DD-PBE0 on HSE06 geometries gives Ta replacing Hf in monoclinic hafnia (charge 0, spin 1/2, about C1 symmetry, nucleus: O with 1 Ta at 2.15 Å and 3 Hf at 2.15 to 2.24 Å, 2.15 Å from the atom with the most spin) (remark: the sign means little, as η is near 1) an eQV_zz/h at the ¹⁷O nucleus of 1.13 MHz.
r2SCAN on HSE06 geometries predicts that the C-N pair (C_Si–N_O) in low quartz (silicon dioxide) (charge 0, spin 1/2, about C1 symmetry, nucleus: O with 1 C at 1.39 Å and 1 Si at 1.64 Å, 2.29 Å from the atom with the most spin) has an eQV_zz/h at the ¹⁷O nucleus of -10.1 MHz and a net unpaired spin inside the atomic Voronoi polyhedron of 0.037 electrons.